Calculated properties

Q: What does r2SCAN+rVV10 give for TiPu2Rb3Se6 (C2/m)?
A: The energy of formation is -1.7 eV/atom.

Q: What does DFT (r2SCAN) give for V2PuPaO8 (P1)?
A: The energy of formation is -3.2 eV/atom.

Q: What does DFT (r2SCAN) give for ZnNa2P2O7 (P42/mnm)?
A: The energy of formation is -2.3 eV/atom.

Q: What does r2SCAN+rVV10 give for Au2SrBaAs2 (P-3m1)?
A: The energy of formation is -1.1 eV/atom.

Task: estimate the DFT (r2SCAN) result for WPtCuO6 (Pc).
Answer: energy of formation -1.3 eV/atom

Q: What does DFT (r2SCAN) give for UNa5O6 (C2/m)?
A: The energy of formation is -2.3 eV/atom.

Task: estimate the DFT (r2SCAN) result for Ga2ZnCuSr (I-4m2).
Answer: energy of formation -0.4 eV/atom

Task: estimate the DFT (r2SCAN) result for Zn6TiSc2 (P6/mmm).
Answer: energy of formation -0.3 eV/atom

Q: What does r2SCAN+rVV10 give for In5YI8 (C2)?
A: The energy of formation is -0.8 eV/atom.

Q: What does r2SCAN+rVV10 give for C6H8AgIN2 (P-1)?
A: The energy of formation is -0.1 eV/atom.

Task: estimate the DFT (r2SCAN) result for AlAg2Mg2 (Immm).
Answer: energy of formation -0.1 eV/atom

Q: What does DFT (r2SCAN) give for Au3CuGe (P21/m)?
A: The energy of formation is 0.1 eV/atom.